DFT results

r2SCAN+rVV10 predicts that a single Ar atom on free-standing monolayer 1H-MoSe2 with O substituting one Se in the top layer (saddle-point configuration for penetration) (remark: bonds of the sheet break open; new bonds form within the sheet) has a largest harmonic wavenumber from the guest-only partial Hessian (sheet frozen) of 347 cm^-1, a frozen-sheet ν̃_harm of the 2nd highest guest mode of 189 cm^-1 and a real wavenumber along the path with the sheet held still of 114 cm-1.
r2SCAN+rVV10 gives a single H atom on free-standing monolayer 1H-MoS2 with O substituting one S in the top layer (saddle-point configuration for penetration) a largest harmonic wavenumber from the guest-only partial Hessian (sheet frozen) of 1659 cm^-1, a frozen-sheet ν̃_harm of the 2nd highest guest mode of 911 cm^-1 and a harmonic wavenumber of the guest with the sheet held still, 3rd highest mode, negative if imaginary of -330 cm^-1.
r2SCAN+rVV10 gives one Se atom on free-standing graphene with a trivacancy (where it lands) a largest harmonic wavenumber from the guest-only partial Hessian (sheet frozen) of 295 cm^-1, a frozen-sheet ν̃_harm of the 2nd highest guest mode of 256 cm^-1 and a 3rd highest harmonic wavenumber of the guest with the sheet frozen of 183 cm^-1.